Calculated properties

With r2SCAN, we obtain for Cs<sub>4</sub>Sn<sub>4</sub>BrCl<sub>11</sub> (Pm, No. 6) a highest Gamma-point phonon wavenumber of the calculated cell of 277.4 cm^-1.
Calculations on ordered AlAs<sub>0.5</sub>Sb<sub>0.5</sub> (P-4m2, No. 115) (-0.5% uniaxial strain along [110]) with r2SCAN yield an average strain perpendicular to the loading direction of 0.161 %.
Calculations on RbKAuBi (P21/m) with PBEsol yield an effective mass of electrons of 0.39 m_e.
Calculations on Pb<sub>3</sub>Sn<sub>3</sub>Se<sub>2</sub>Te<sub>4</sub> (C2/m, No. 12) (-1.5% biaxial strain in the (010) plane) with r2SCAN yield a strain energy of 3.730 meV atom⁻¹ and a direction-averaged in-plane stress σ<sub>ip</sub> (positive for tension) of -1.305 GPa.
With HSE06, we obtain for BaIn2 (Imma) (-1.5% biaxial strain in the (001) plane) a DOS within ~0.2 eV of E<sub>F</sub> of 0.168 states/eV per atom, a strain energy of 3.020 meV atom⁻¹ and a direction-averaged in-plane stress σ<sub>ip</sub> (positive for tension) of -1.029 GPa.
With r2SCAN, we obtain for ZrMgSi (P-6m2, No. 187) an average volume per atom of 18.5 Å^3/atom.
Calculations on HgZn<sub>3</sub>S<sub>2</sub>Se<sub>2</sub> (Amm2, No. 38) with PET-OMAD-S (machine-learned potential) yield a lowest optical-branch frequency at the BZ center (negative for an imaginary mode) of 26.24 cm^-1, an average lattice thermal conductivity at 300 K of 2.759 W/(m K) and a directionally averaged lattice thermal conductivity at 300 K without isotope scattering of 2.844 W/(m K).
Calculations on ZrNiSi (P6<sub>3</sub>mc, No. 186) with SOGGA yield an average volume per atom of 14.8 Å^3/atom.
Calculations on InAlS<sub>3</sub> (C2/m, No. 12) with HSE06+D3(BJ) (remark: without LO-TO splitting) yield a highest-frequency Γ mode without LO–TO splitting of 513 cm^-1.
With rev-vdW-DF2, we obtain for BaHfBi<sub>2</sub> (R-3m, No. 166) a Debye temperature from elastic constants of 169.1 K.
Calculations on SrZnHgAl<sub>2</sub> (Cmcm, No. 63) with PBEsol yield a longitudinal sound speed in the polycrystalline material of 4.215 km s⁻¹, a S-wave velocity of the polycrystalline material of 2.425 km s⁻¹ and a Debye temperature from elastic constants of 288.9 K.
With r2SCAN, we obtain for rhombohedral Mg4SSeTe2 (R3m, #160) a m<sub>h</sub>* (harmonic average over directions) of 0.544 m_e.